At the r2SCAN+rVV10 level, N<sub>2</sub> on p(2×2)-O/Ru(0001), 0.25 ML O in hcp hollows (coverage 0.99 per nm², intact) shows a shortest N_ads–Ru_surf bond distance of 1.99 Å and a maximum change in N–N bond length upon adsorption of 0.016 Å.